DFT results

In in place of one Ti atom 2.8 Å below the Si/Ti-terminated C54-TiSi2(131) surface, axes a < b < c
functional: BEEF-vdW on rescaled rev-vdW-DF2 geometries
remark: the same calculation in rev-vdW-DF2 missed its lab check on pure metals
substitutional incorporation energy (In source: gaseous InH₃ minus 3/2 H₂, Ti sink: crystalline Ti): 2.11 eV
solute segregation energy (zero at the corresponding site 4.6 Å deep, negative where this site is more stable): 0.17 eV

substitutional Ir at a site 2.2 Å below the Ta(110) surface
functional: rev-vdW-DF2
remark: this method missed its lab check on pure metals
formation energy of substitutional Ir on the Ta site (referenced to the elemental solids): -1.41 eV
solute segregation energy (zero at the corresponding site 4.6 Å deep, negative where this site is more stable): 0.50 eV

NiSi(010) slab with one Sc atom substituted at the Ni site 5.0 Å below its Ni/Si-terminated surface, lattice parameters b < a < c
functional: BEEF-vdW on rescaled rev-vdW-DF2 geometries
remark: the same calculation in rev-vdW-DF2 missed its lab check on pure metals
reaction energy for substituting Sc for Ni, consuming solid Sc and forming ferromagnetic solid Ni: 1.84 eV

S_Mo in MoSi₂(101̄1) (hexagonal, Si termination, site depth 1.2 Å), S moves off-site on relaxation
functional: r²SCAN+rVV10 on rescaled rev-vdW-DF2 geometries
remark: the same calculation in rev-vdW-DF2 missed its lab check on pure metals
ΔE for host + H₂S(g) → host with S replacing one Mo + H₂(g) + Mo(s): 0.83 eV
solute segregation energy (zero at the corresponding site 4.6 Å deep, negative where this site is more stable): -3.52 eV

one As-for-Si substitution 0.4 Å deep in ZrSi₂(021) with Si termination, cell axes ordered c < a < b
functional: rev-vdW-DF2
remark: this method missed its lab check on pure metals
substitutional incorporation energy (As source: gaseous AsH₃ minus 3/2 H₂, Si sink: crystalline Si): -1.90 eV
solute segregation energy (zero at the corresponding site 5.3 Å deep, negative where this site is more stable): -0.93 eV

Be on Ta's site in amorphous Ta4N, mean over sites
functional: PBEsol on r²SCAN geometries
remark: not checked against measurements; a learned potential made the glass
substitutional defect formation energy (bulk Be and bulk Ta reservoirs): 0.72 eV

amorphous ZrB₂ with one Zr atom replaced by Hf, site-averaged
functional: RPBE on r²SCAN geometries
remark: not checked against measurements; a learned potential made the glass
substitutional defect formation energy (bulk Hf and bulk Zr reservoirs): 0.11 eV

Mn in place of one Ti atom 0.2 Å below the TiN(100) surface
functional: r²SCAN+rVV10 on rescaled rev-vdW-DF2 geometries
remark: the same calculation in rev-vdW-DF2 missed its lab check on pure metals
substitution energy E_sub (references: gas-phase Mn atom, bulk solid Ti): -0.91 eV
solute segregation energy (zero at the corresponding site 4.2 Å deep, negative where this site is more stable): -0.38 eV

amorphous Cu₅₀Zr₅₀ with one Cu atom replaced by Sn, site-averaged
functional: PBEsol on r²SCAN geometries
remark: not checked against measurements; a learned potential made the glass
substitutional defect formation energy (bulk Sn and bulk Cu reservoirs): -0.38 eV

Nb in place of one Ni atom 4.0 Å below the ferromagnetic Ni(111) surface
functional: RPBE on rescaled rev-vdW-DF2 geometries
remark: the same calculation in rev-vdW-DF2 missed its lab check on pure metals
reaction energy for substituting Nb for Ni, consuming solid Nb and forming ferromagnetic solid Ni: -0.67 eV

amorphous Hf₄₁Si₁₁N₄₈ with one Hf atom replaced by Au, site-averaged
functional: PBEsol on r²SCAN geometries
remark: not checked against measurements; a learned potential made the glass
substitutional defect formation energy (bulk Au and bulk Hf reservoirs): 3.76 eV

amorphous TaB₂ with one Ta atom replaced by Pd, site-averaged
functional: RPBE on r²SCAN geometries
remark: not checked against measurements; a learned potential made the glass
substitutional defect formation energy (bulk Pd and bulk Ta reservoirs): 1.63 eV

N-terminated ε-TaN(101̄1) surface with one N atom 2.4 Å below it replaced by S
functional: r²SCAN+rVV10 on rescaled rev-vdW-DF2 geometries
remark: the same calculation in rev-vdW-DF2 missed its lab check on pure metals
substitution energy (S taken from gaseous H2S minus H2, N returned to gaseous NH3 minus 3/2 H2): 2.72 eV
solute segregation energy (zero at the corresponding site 4.8 Å deep, negative where this site is more stable): -0.18 eV

In on Ru's site in amorphous Ru37Ta37N26, mean over sites
functional: r2SCAN
remark: not checked against measurements; a learned potential made the glass; only 2 sites gave a value
substitutional defect formation energy (bulk In and bulk Ru reservoirs): 0.81 eV

Ti₅Si₃(0001) slab with one Rh atom substituted at the Ti site 0.2 Å below its Si/Ti-terminated surface
functional: r²SCAN+rVV10 on rescaled rev-vdW-DF2 geometries
remark: the same calculation in rev-vdW-DF2 missed its lab check on pure metals; the slab may have a lower magnetic state
formation energy of substitutional Rh on the Ti site (referenced to the elemental solids): -0.53 eV
solute segregation energy (zero at the corresponding site 5.1 Å deep, negative where this site is more stable): -1.03 eV

CoAl(110) slab with one S atom substituted at the Co site 2.1 Å below its Al/Co-terminated surface, S moves off-site on relaxation
functional: r²SCAN+rVV10 on rescaled rev-vdW-DF2 geometries
remark: the same calculation in rev-vdW-DF2 missed its lab check on pure metals; the slab may have a lower magnetic state; metastable, as a structure with a displaced host atom lies lower
substitution energy with S referenced to gas-phase H₂S minus H₂ and Co to ferromagnetic bulk Co: 1.70 eV
solute segregation energy (zero at the corresponding site 4.1 Å deep, negative where this site is more stable): -1.45 eV

Nb in place of one Mo atom 0.7 Å below the stepped Mo(321) surface
functional: RPBE on rescaled rev-vdW-DF2 geometries
remark: the same calculation in rev-vdW-DF2 missed its lab check on pure metals
formation energy of substitutional Nb on the Mo site (referenced to the elemental solids): -0.47 eV
solute segregation energy (zero at the corresponding site 4.0 Å deep, negative where this site is more stable): -0.10 eV

amorphous Hf₄₁Si₁₁N₄₈ with one Hf atom replaced by Ga, site-averaged
functional: PBEsol on r²SCAN geometries
remark: not checked against measurements; a learned potential made the glass
substitutional defect formation energy (bulk Ga and bulk Hf reservoirs): 3.14 eV

amorphous NbN with one Nb atom replaced by Pd, site-averaged
functional: PBEsol on r²SCAN geometries
remark: not checked against measurements; a learned potential made the glass
substitutional defect formation energy (bulk Pd and bulk Nb reservoirs): 2.54 eV

amorphous Ru₅₀Ti₅₀ with one Ru atom replaced by Pt, site-averaged
functional: PBEsol on r²SCAN geometries
remark: not checked against measurements; a learned potential made the glass
substitutional defect formation energy (bulk Pt and bulk Ru reservoirs): -0.89 eV

In in place of one Ti atom 0.4 Å below the Si/Ti-terminated TiSi(210) surface, axes b < c < a
functional: BEEF-vdW on rescaled rev-vdW-DF2 geometries
remark: the same calculation in rev-vdW-DF2 missed its lab check on pure metals
substitutional incorporation energy (In source: gaseous InH₃ minus 3/2 H₂, Ti sink: crystalline Ti): -0.34 eV
solute segregation energy (zero at the corresponding site 5.1 Å deep, negative where this site is more stable): -2.48 eV

amorphous Ta₅₀N₃₂O₁₈ with one Ta atom replaced by In, site-averaged
functional: r2SCAN
remark: not checked against measurements; a learned potential made the glass
substitutional defect formation energy (bulk In and bulk Ta reservoirs): 2.39 eV

amorphous W₆₄B₂₀N₁₆ with one W atom replaced by Pt, site-averaged
functional: RPBE on r²SCAN geometries
remark: not checked against measurements; a learned potential made the glass
substitutional defect formation energy (bulk Pt and bulk W reservoirs): 0.20 eV

S in place of one Sc atom 4.8 Å below the Sc-terminated ScSi(010) surface, axes c < a < b, S relaxes off the site
functional: r²SCAN+rVV10 on rescaled rev-vdW-DF2 geometries
remark: the same calculation in rev-vdW-DF2 missed its lab check on pure metals
ΔE for host + H₂S(g) → host with S replacing one Sc + H₂(g) + Sc(s): 2.46 eV

H in place of one Rh atom 0.2 Å below the Al/Rh-terminated RhAl(110) surface, H sits at the side of the vacancy, whose formation is included
functional: r²SCAN+rVV10 on rescaled rev-vdW-DF2 geometries
remark: the same calculation in rev-vdW-DF2 missed its lab check on pure metals
substitution energy E_sub, H on Rh site, μ_H = ½ μ(H₂, gas), μ_Rh = μ(bulk Rh): 1.28 eV
solute segregation energy (zero at the corresponding site 4.3 Å deep, negative where this site is more stable): -1.61 eV

Ga on Ni's site in amorphous Ni60Nb40, mean over sites
functional: PBEsol on r²SCAN geometries
remark: not checked against measurements; a learned potential made the glass; only 2 sites gave a value
substitutional defect formation energy (bulk Ga and bulk Ni reservoirs): -0.11 eV

Pd replacing one Si atom at a depth of 0.6 Å in Ni-terminated δ-Ni₂Si(100), lattice parameters b < a < c
functional: r²SCAN+rVV10 on rescaled rev-vdW-DF2 geometries
remark: the same calculation in rev-vdW-DF2 missed its lab check on pure metals; the clean slab may be magnetic
formation energy of substitutional Pd on the Si site (referenced to the elemental solids): 2.45 eV

Nb on Ru's site in amorphous Ru50Zr50, mean over sites
functional: PBEsol on r²SCAN geometries
remark: not checked against measurements; a learned potential made the glass
substitutional defect formation energy (bulk Nb and bulk Ru reservoirs): 0.99 eV

one Sc-for-Al substitution 5.7 Å deep in NiAl(100) with Al termination
functional: rev-vdW-DF2
remark: this method missed its lab check on pure metals; the clean slab may be magnetic
formation energy of substitutional Sc on the Al site (referenced to the elemental solids): 0.51 eV

Nb in place of one Cu atom in the top plane of the Cu(110) surface
functional: rev-vdW-DF2
remark: this method missed its lab check on pure metals
formation energy of substitutional Nb on the Cu site (referenced to the elemental solids): 1.94 eV
solute segregation energy (zero at the corresponding site 3.7 Å deep, negative where this site is more stable): 0.76 eV

substitutional Sc at the Ru site 0.2 Å below the Ru/Si-terminated (110) surface of CsCl-type RuSi
functional: BEEF-vdW on rescaled rev-vdW-DF2 geometries
remark: the same calculation in rev-vdW-DF2 missed its lab check on pure metals
formation energy of substitutional Sc on the Ru site (referenced to the elemental solids): -0.69 eV
solute segregation energy (zero at the corresponding site 4.2 Å deep, negative where this site is more stable): -2.05 eV

Co in place of one Ru atom 0.3 Å below the Ru(10-11) surface
functional: rev-vdW-DF2
remark: this method missed its lab check on pure metals
substitution energy relative to bulk Ru and ferromagnetic bulk Co: 0.06 eV